| compound | symmetry | functional | result |
|---|---|---|---|
| SbAlF6 | R-3 | GGA-PBEsol | formation enthalpy -2.87 eV atom⁻¹ |
| LiGeBiSe$_3$ | #156 | GAM | V/N 27.4 Å3/atom |